Simulation summary

Cu interface diffusion at the Ir(111) ∥ α-quartz SiO<sub>2</sub>(0001) CSL interface (O-terminated), lattices matched 13:4 by surface cells, in-plane rotation 13.9°, SiO<sub>2</sub> lattice strained to fit by -0.4% and -0.4% by r²SCAN (remark: this method missed its lab check; an idealized interface) → migration barrier of the pair of substitutional Cu and a vacancy on Ir sites (along [-101]) 2.34 eV, migration barrier of the pair of substitutional Cu and a vacancy on Ir sites (along [1-21]) 2.34 eV, migration barrier of the Cu interstitial or interstitialcy (along [-101]) 0.95 eV, migration barrier of the Cu interstitial or interstitialcy (along [1-21]) 0.95 eV